## AuPd2La (space group Pmma), (0 0 1) slab, d_slab = 13.7 Å
HSE06 results
remark: doubtful: it includes the strain energy of another functional's geometry
E_surf: 0.98 J m-2